Calculated properties

Crystal & Space group & Case & Method & Remark & Result \\
\hline
bare Ru(0001) & - & bis(cyclopentadienyl)dimethylhafnium adsorbed, 1.01 nm² cell & RPBE//r2SCAN+rVV10 & not checked against measurements & molecular adsorption energy (negative if bound) 0.33 eV \\
skutterudite Ru₄LaSb₁₂ & - & at the r2SCAN equilibrium geometry & r2SCAN + spin-orbit coupling & - & Sharvin conductance per unit area through the (001) plane 0.189 ×10¹⁵ S/m²; Sharvin conductance per unit area through the (110) plane 0.194 ×10¹⁵ S/m²; Sharvin conductance per unit area through the (111) plane 0.195 ×10¹⁵ S/m² \\
amorphous In-Ga-Zn oxide (In:Ga:Zn = 2:2:1) & - & O atom (bonded to 1 In, 1 Ga and 2 Zn; 3.36 Å from the defect) at interstitial H (charge -1; as a hydroxyl; nearest metals In at 2.6 Å, In at 2.6 Å, In at 2.8 Å, Zn at 3.1 Å and In at 3.2 Å) & r2SCAN & not checked against measurements; a learned potential made the glass; metals trap two of the electrons, and in HSE06 such forms are almost never as stable as charge +1; includes a lasting rearrangement of the glass; without the cell's charged background, about 0.2 eV higher per unit of positive charge; with the core hole its sign may differ & initial-state O 1s core-level binding energy shift relative to the O average in the defect-free film -0.01 eV; initial-state O 1s core-level binding energy shift relative to the same atom in the defect-free structure -0.10 eV \\
monoclinic hafnia & P2₁/c & substitutional silicon impurity at the hafnium site, total magnetic moment 0 μB for q = 0 and 1 μB for q = -1, metastable configuration at q = 0 & HISS & this method missed its lab check & (0/-) level relative to the valence band maximum 5.26 eV; (0/-) level's depth below the conduction band minimum 1.31 eV \\
gas-phase fragmentation of IrCl(PF₃)₂⁺ to Cl⁺ and neutral Ir(PF₃)₂ & - & - & ωB97M-V//ωB97X-D3(BJ) & not checked against measurements & E_diss at 0 K 8.53 eV \\
zinc-blende SiGe & - & silicon–germanium divacancy, an ordered alloy, charge -2, spin 1, about Cs symmetry, nucleus: Si with 3 Ge at 2.41 to 2.51 Å, 4.33 Å from the atom with the most spin, mean of 2 alike & HSE06 & the isotropic part lacks core polarization & smallest-magnitude principal value of the ²⁹Si hyperfine tensor -15.5 MHz; intermediate-magnitude principal value of the ²⁹Si hyperfine tensor -15.7 MHz; ²⁹Si principal hyperfine coupling constant of largest magnitude -19.7 MHz \\
barium niobium oxide Ba₂Nb₅O₉ & P4/mmm & at the r2SCAN equilibrium geometry & r2SCAN + spin-orbit coupling & - & Sharvin conductance per unit area through the (001) plane 0.0723 ×10¹⁵ S/m²; Sharvin conductance per unit area through the (100) plane 0.316 ×10¹⁵ S/m²; Sharvin conductance per unit area through the (110) plane 0.291 ×10¹⁵ S/m²; Sharvin conductance per unit area through the (101) plane 0.299 ×10¹⁵ S/m²; Sharvin conductance per unit area through the (111) plane 0.284 ×10¹⁵ S/m² \\
NH₂-terminated α-cristobalite SiO₂(101) (4.9 NH₂/nm²) & - & band of the free N-H stretch of weakly hydrogen-bonded NH2 bonded to Hf and Si (one mode per cell) at the reacting site after the step N-H* + Hf(NEtMe)4 → N-Hf(NEtMe)3* + HNEtMe, simulation cell of 1.6 nm² & PBEsol & not checked against measurements; one of several forms of this termination; the product may have lower forms; rough, from few k-points & per-cell infrared absorption intensity summed over x and y in the surface plane 76 km/mol \\
a regular In-O bond near the interface of amorphous SiO2 on amorphous InGaZnO4 (model 2) & - & 0.2 Å into the amorphous SiO2 from interface 2, total charge 0, reaction: In-O + H2O → In-OH + H-O & RPBE & one path at one site in one model; the bonds that change differ from those named; the reactants have a lower arrangement; not checked against measurements & E_IS relative to neutral site + H₂O(g) 0.65 eV \\
interstitial oxygen in an m-HfO₂(010) stack contacted on both sides by TiN(001) electrodes, with an O excess of 7.5 nm⁻² & - & host: monoclinic HfO₂, distance from electrode surface plane: 9.9 Å at interface 2, defects per unit area: 9.4×10¹³ cm⁻² & LAK & one site in one model & charge state q(E_F = E_F,electrode) -2 e; Bader electron transfer from the defect to the electrode -0.70; Bader charge of the O atom -1.35 e \\
the reaction Ir(MeCp)* → Ir* + (MeCp)* on Ir(111) & - & - & rev-vdW-DF2 & DFT didn't follow the whole path & transition-state Ir–C bond length for the bond being broken 2.42 Å; magnitude of the imaginary vibrational wavenumber at the saddle point, slab kept rigid 42 cm-1; q_ads(TS), net Bader charge -0.20 e; zero-point vibrational energy correction to the forward reaction barrier -0.08 eV \\
reaction Si(CH3)(N(C(CH3)(NCH3))(CH3))* → SiN(C(CH3)(NCH3))(CH3)* + CH3* on Cu(111) & - & - & r2SCAN+rVV10//rev-vdW-DF2 & the same calculation in rev-vdW-DF2 missed its lab check & intrinsic activation energy of the surface step, from the adsorbed reactant 1.43 eV \\